We ran rev-vdW-DF2 on Ru(C2H5)Cp(CO)2 adsorbed on Ru(0001) precovered with 10.1 O per nm² (1.59 nm² cell) and found that its minimum adsorbate–surface O–Ru distance is 2.14 Å.